r²SCAN predicts that Ti6C2N (P42/mnm) has a resistivity at 300 K of a square wire 8 nm wide in r2SCAN, with any correction for spin-orbit coupling of 31.1 μΩ cm, a Drude lifetime of the electrons at 300 K in r2SCAN, with any correction for spin-orbit coupling of 12.6 fs, a phonon-limited resistivity at 77 K by Ziman's formula in r2SCAN, with any correction for spin-orbit coupling of 1.98 μΩ cm, a plasma energy in r2SCAN, with any correction for spin-orbit coupling of 3.75 eV, a rise of the phonon-limited resistivity with temperature at 300 K in r2SCAN, with any correction for spin-orbit coupling of 0.439 % per K and a ratio of the highest to the lowest resistivity by direction of 1.52.
r²SCAN gives Li3AgGa (P21/m) a resistivity at 300 K of a square wire 8 nm wide in r2SCAN, with any correction for spin-orbit coupling of 26.5 μΩ cm, a Drude lifetime of the electrons at 300 K in r2SCAN, with any correction for spin-orbit coupling of 11.8 fs, a phonon-limited resistivity at 77 K by Ziman's formula in r2SCAN, with any correction for spin-orbit coupling of 2.88 μΩ cm, a plasma energy in r2SCAN, with any correction for spin-orbit coupling of 4.84 eV, a rise of the phonon-limited resistivity with temperature at 300 K in r2SCAN, with any correction for spin-orbit coupling of 0.372 % per K and a ratio of the highest to the lowest resistivity by direction in r2SCAN, with any correction for spin-orbit coupling of 2.37.
r²SCAN gives Sc2ZnGa5 (Pbam) a resistivity at 300 K of a square wire 8 nm wide in r2SCAN, with any correction for spin-orbit coupling of 27.0 μΩ cm, a Drude lifetime of the electrons at 300 K of 13.2 fs, a phonon-limited resistivity at 77 K by Ziman's formula in r2SCAN, with any correction for spin-orbit coupling of 1.71 μΩ cm, a plasma energy in r2SCAN of 5.66 eV, a rise of the phonon-limited resistivity with temperature at 300 K in r2SCAN, with any correction for spin-orbit coupling of 0.366 % per K and a ratio of the highest to the lowest resistivity by direction in r2SCAN, with any correction for spin-orbit coupling of 1.13.
r²SCAN gives CrB-type ScSi a resistivity at 300 K of a square wire 8 nm wide in r2SCAN, with any correction for spin-orbit coupling of 13.5 μΩ cm, a Drude lifetime of the electrons at 300 K in r2SCAN, with any correction for spin-orbit coupling of 17.2 fs, a phonon-limited resistivity at 77 K by Ziman's formula in r2SCAN, with any correction for spin-orbit coupling of 1.43 μΩ cm, a plasma energy in r2SCAN, with any correction for spin-orbit coupling of 4.01 eV, a rise of the phonon-limited resistivity with temperature at 300 K in r2SCAN, with any correction for spin-orbit coupling of 0.411 % per K and a ratio of the highest to the lowest resistivity by direction in r2SCAN, with any correction for spin-orbit coupling of 5.42.
r²SCAN predicts that CaPd2Ga (P63/mmc) has a resistivity at 300 K of a square wire 8 nm wide in r2SCAN, with any correction for spin-orbit coupling of 16.3 μΩ cm, a Drude lifetime of the electrons at 300 K in r2SCAN, with any correction for spin-orbit coupling of 11.5 fs, a phonon-limited resistivity at 77 K by Ziman's formula in r2SCAN, with any correction for spin-orbit coupling of 2.36 μΩ cm, a plasma energy in r2SCAN, with any correction for spin-orbit coupling of 6.10 eV, a rise of the phonon-limited resistivity with temperature at 300 K in r2SCAN, with any correction for spin-orbit coupling of 0.346 % per K and a ratio of the highest to the lowest resistivity by direction of 2.46.
r²SCAN predicts that RbY3S4 (R-3m) (spin-orbit: if heavy) has a resistivity at 300 K of a square wire 8 nm wide in r2SCAN, with any correction for spin-orbit coupling of 73.3 μΩ cm.
r²SCAN predicts that Ti4CO (I41md) has a resistivity at 300 K of a square wire 8 nm wide in r2SCAN, with any correction for spin-orbit coupling of 33.1 μΩ cm, a Drude lifetime of the electrons at 300 K in r2SCAN, with any correction for spin-orbit coupling of 17.7 fs, a phonon-limited resistivity at 77 K by Ziman's formula in r2SCAN, with any correction for spin-orbit coupling of 2.73 μΩ cm, a plasma energy in r2SCAN, with any correction for spin-orbit coupling of 2.72 eV, a rise of the phonon-limited resistivity with temperature at 300 K in r2SCAN, with any correction for spin-orbit coupling of 0.444 % per K and a ratio of the highest to the lowest resistivity by direction in r2SCAN, with any correction for spin-orbit coupling of 2.32.
r²SCAN gives Y2PdGe (Amm2) (spin-orbit: if heavy) a resistivity at 300 K of a square wire 8 nm wide in r2SCAN, with any correction for spin-orbit coupling of 32.9 μΩ cm.
r²SCAN predicts that Sc2GeAs (Cmcm) has a resistivity at 300 K of a square wire 8 nm wide in r2SCAN, with any correction for spin-orbit coupling of 38.2 μΩ cm, a Drude lifetime of the electrons at 300 K in r2SCAN, with any correction for spin-orbit coupling of 16.6 fs, a phonon-limited resistivity at 77 K by Ziman's formula in r2SCAN, with any correction for spin-orbit coupling of 4.61 μΩ cm, a plasma energy in r2SCAN of 2.92 eV, a rise of the phonon-limited resistivity with temperature at 300 K in r2SCAN, with any correction for spin-orbit coupling of 0.373 % per K and a ratio of the highest to the lowest resistivity by direction in r2SCAN, with any correction for spin-orbit coupling of 2.34.
r²SCAN predicts that Sc5Si3 (P63/mcm) has a resistivity at 300 K of a square wire 8 nm wide in r2SCAN, with any correction for spin-orbit coupling of 120.9 μΩ cm, a Drude lifetime of the electrons at 300 K of 15.5 fs, a phonon-limited resistivity at 77 K by Ziman's formula in r2SCAN, with any correction for spin-orbit coupling of 12.52 μΩ cm, a plasma energy in r2SCAN of 1.84 eV, a rise of the phonon-limited resistivity with temperature at 300 K in r2SCAN, with any correction for spin-orbit coupling of 0.379 % per K and a ratio of the highest to the lowest resistivity by direction in r2SCAN, with any correction for spin-orbit coupling of 1.26.
r²SCAN gives Zr5C3N2 (R-3m) a resistivity at 300 K of a square wire 8 nm wide in r2SCAN, with any correction for spin-orbit coupling of 27.0 μΩ cm, a Drude lifetime of the electrons at 300 K in r2SCAN, with any correction for spin-orbit coupling of 11.6 fs, a phonon-limited resistivity at 77 K by Ziman's formula in r2SCAN, with any correction for spin-orbit coupling of 0.81 μΩ cm, a plasma energy in r2SCAN, with any correction for spin-orbit coupling of 5.61 eV, a rise of the phonon-limited resistivity with temperature at 300 K in r2SCAN, with any correction for spin-orbit coupling of 0.484 % per K and a ratio of the highest to the lowest resistivity by direction of 1.58.
r²SCAN predicts that antiperovskite Ho3InN has a resistivity at 300 K of a square wire 8 nm wide in r2SCAN, with any correction for spin-orbit coupling of 51.2 μΩ cm, a Drude lifetime of the electrons at 300 K in r2SCAN, with any correction for spin-orbit coupling of 18.4 fs, a phonon-limited resistivity at 77 K by Ziman's formula in r2SCAN, with any correction for spin-orbit coupling of 3.91 μΩ cm, a plasma energy in r2SCAN, with any correction for spin-orbit coupling of 3.32 eV, a rise of the phonon-limited resistivity with temperature at 300 K in r2SCAN, with any correction for spin-orbit coupling of 0.378 % per K and a ratio of the highest to the lowest resistivity by direction in r2SCAN, with any correction for spin-orbit coupling of 1.00.